Calculated properties

[rev-vdW-DF2] elementary step SiH₄* → SiH₃* + H* on NiSi(111) (Ni/Si termination, Cl precoverage 6.9 nm⁻²), periodic surface cell of 1.16 square nanometres (remark: not checked against measurements; the layer rearranges into a higher form than its reference, and a lower one may exist): ΔE_rxn (species adsorbed separately) = -0.14 eV
[HSE06-D3(BJ)//r2SCAN+rVV10] otherwise uncovered germanium (001) surface with 2×1 periodicity, reaction F* + H* → HF(g) (recombinative desorption) at facing atoms of two dimer rows (Ge-F and Ge-H), 2.56 nm² simulation cell (remark: not checked against measurements): energy of reaction to the separated products = 1.08 eV, energy change of reaction up to the adsorbed products = 0.77 eV, E_des (product) = 0.30 eV
[rev-vdW-DF2] reaction C₂H₂* → 2 CH* on Al/Co-terminated CoAl(110) precovered with 4.4 CO per nm², periodic surface cell of 0.91 square nanometres (remark: not checked against measurements): ΔE_rxn (species adsorbed separately) = 0.70 eV
[RPBE//rev-vdW-DF2] the reaction HCOOH* → HCOO* + H* on Rh(211) precovered with 1.7 (Cp) per nm², 1.78 nm² cell (remark: not checked against measurements; the search may have missed a lower arrangement of the layer): ΔE_rxn (species adsorbed separately) = -1.00 eV
[r2SCAN+rVV10//rev-vdW-DF2] the reaction Al(CH3)3* → Al(CH3)2* + CH3* on Al-terminated θ-CuAl2(001) precovered with 2.2 Me-amd per nm², 1.83 nm² cell, Me-amd: N,N'-dimethylacetamidinate (remark: this method puts whole depositions too far uphill; the layer has a lower arrangement that the search missed): ΔE_rxn (species adsorbed separately) = -0.16 eV
[optB88-vdW//rev-vdW-DF2] O-transfer step from adsorbed CH₃C(O)O to the Pt(111) surface, CH₃C(O)O* → CH₃CO* + O* (remark: not checked against measurements): ΔE_rxn (species adsorbed separately) = 0.68 eV
[r2SCAN+rVV10] glassy La₂Si₂O₇, reaction La-O + H2 → La-H + H-O of one molecule with one La-O bond, single typical site, bond length 2.64 Å, first shell of target La: 8 O, of leaving O: 1 Si and 3 La, angles to the bond at O: 94°, 98°, 113° (remark: this method missed its lab check on reaction energies; a learned potential made the glass; other bonds change too; the search is unsure in glasses with a metal; the attacked bond doesn't fully break): reaction energy relative to the gas-phase molecule and the pristine glass (negative = exothermic) = 1.42 eV
[rev-vdW-DF2//r2SCAN+rVV10] dimerized Si₀.₅Ge₀.₅(100)-(2×1) with all dimer atoms singly capped by chlorine, etch step (*Ge)GeCl3 + *Si-Cl → *Ge-*Si + GeCl4(g), where the two that stay were already bonded before the step (GeCl4 leaving, with a neighbour's Cl; once the site has reacted with 2 HCl), cleaving the 2.49 Å bond of the Ge initially bound to Cl (2.15, 2.15, 2.16 Å) and a second Ge (2.49 Å), 1.22 nm² slab cell (remark: r2SCAN+rVV10 missed its lab check on desorption; includes the strain of a crowded layer; may include the relief of strain in an etched pit; one random arrangement of the alloy): reaction energy for infinitely separated products = 1.75 eV
[RPBE//rev-vdW-DF2] Al(CH₃)ClI* dissociating to Al(CH₃)Cl* + I* on Al/Cu-terminated η2-CuAl(001) (b < c < a) (remark: this method puts whole depositions too far uphill): ΔE_rxn (species adsorbed separately) = 0.08 eV
[r2SCAN+rVV10//rev-vdW-DF2] the reaction CH3CH2OH* → CH2CH2OH* + H* on Ru(0001) precovered with 2.0 CH2CHCHCH2 per nm², 1.02 nm² cell (remark: not checked against measurements): ΔE_rxn (species adsorbed separately) = -0.25 eV
[optB88-vdW//rev-vdW-DF2] elementary step PF₃* → PF₂* + F* at the Al/Ru-terminated (110) surface of RuAl (remark: not checked against measurements): ΔE_rxn (species adsorbed separately) = -0.50 eV
[HSE06-D3(BJ)//r2SCAN+rVV10] bare Si(001) slab with 2×1 surface periodicity, reaction Si3H8(g) → SiH(SiH3)2* + H* (dissociative adsorption) at facing atoms of two dimer rows (bare Si and bare Si), computational cell spanning 2.36 nm^2 (remark: not checked against measurements; a state with two lone dangling bonds may have a lower, spin-polarized form): product energy relative to the isolated reactants = -2.63 eV
[RPBE//rev-vdW-DF2] conversion of adsorbed CH₂C(O)CHC(CH₂)O and adsorbed oxygen into adsorbed CH₂C(O)CHC(CH)O and adsorbed OH on Ir(100) (remark: not checked against measurements): ΔE_rxn (species adsorbed separately) = -0.15 eV
[optB88-vdW//rev-vdW-DF2] CH₃C(CH)CH₃* → CH₃C(C)CH₃* + H* step on Al-terminated D0₂₃-ZrAl₃(110) (remark: not checked against measurements): ΔE_rxn (species adsorbed separately) = 0.25 eV
[r2SCAN+rVV10//rev-vdW-DF2] cleavage of iodine from surface-bound SiH₂I₂, with SiH₂I and I both staying adsorbed, on Mo₅Si₃(110) terminated by silicon (remark: not checked against measurements): ΔE_rxn (species adsorbed separately) = -0.95 eV
[rev-vdW-DF2] *CHNH₂ → *NH₂ + *CH on the Al-terminated (100) facet of NiAl (remark: not checked against measurements): ΔE_rxn (species adsorbed separately) = -1.38 eV
[r2SCAN+rVV10] glassy HfSiO₄, reaction Si-O + HBr → Si-Br + H-O of one molecule with one Si-O bond, single reaction site chosen for low E_TS and low E_product, 1.6 Å bond, first shell of attacked Si: 4 O, of leaving O: 2 Si, θ(Si–O–Si) = 130° (remark: this method missed its lab check on reaction energies; a learned potential made the glass; the search is unsure in glasses with a metal; the attacked bond doesn't fully break): reaction energy relative to the gas-phase molecule and the pristine glass (negative = exothermic) = -0.48 eV
[HSE06-D3(BJ)//r2SCAN+rVV10] fluorinated wurtzite ZnO(10-10), with 11.9 F per nm², ligand transfer F* + BI3 → I* + BFI2, which hands I to a top Zn atom (originally bonded to 4 F and 1 O), 1.34 nm² cell (remark: not checked against measurements; the product has a lower form; the surface is metastable, as it has a lower form): energy change of reaction, separated reactants to products after desorption = -0.79 eV, reaction energy of the product desorption step = 0.83 eV
[rev-vdW-DF2] surface reaction Ta(NH₃)I₅(ads) → Ta(NH₂)(HI)I₄(ads) on N-terminated ε-TaN(101̄1) (remark: this method puts whole depositions too far uphill): ΔE_rxn (species adsorbed separately) = 1.38 eV
[RPBE//rev-vdW-DF2] elementary step Hf(NH₂)I₃* → Hf(NH₂)I₂* + I* at the Hf/N-terminated (100) surface of HfN (remark: this method puts whole depositions too far uphill): ΔE_rxn (species adsorbed separately) = 0.30 eV
[RPBE//r2SCAN+rVV10] fluorinated α-Al2O3(0001), with 15.3 F per nm², ligand transfer F* + TaCl5 → Cl* + TaFCl4, which hands Cl to a top Al atom (originally bonded to 3 O and 3 F), 1.37 nm² cell (remark: not checked against measurements; a surface atom is also pulled from its site): E(adsorbed products) − E(separated reactants) = 2.20 eV
[RPBE//r2SCAN+rVV10] a-SiO₂ slab with a trimethylsilyloxy surface density of 2.1/nm² and a surface OH density of 2.1/nm², etch step (*O)3Si(OH) + HF(g) + H2O(g) → (*O)2SiF(OH) + *OH + H2O(g) (HF breaking the Si-O back bond, with H2O as the proton's relay), reaction site: Si, initial bonds to O: 1.60, 1.61, 1.62 and 1.65 Å, bond broken: 1.61 Å, cell area: 1.45 nm² (remark: not checked against measurements; one patch of a glass that a learned potential made; one site of one small amorphous model; the product is barely a minimum): final-state energy relative to the separated reactants (products still adsorbed) = 1.25 eV
[RPBE//r2SCAN+rVV10] otherwise clean (110)-oriented InAs surface, reaction CH3* → CH2* + H* (decomposition of an adsorbed fragment; the group's H moves to a surface As atom that is bonded to its site, and its C atom bonds to a surface In atom that is two bonds from its site) at two bonded surface atoms (In-CH3 and As-H), 1.57 nm² simulation cell (remark: not checked against measurements): reaction energy = 1.89 eV
[rev-vdW-DF2] Br-transfer step from adsorbed SiH₂Br₂ to the Mo(111) surface, SiH₂Br₂* → SiH₂Br* + Br* (remark: not checked against measurements): ΔE_rxn (species adsorbed separately) = -2.92 eV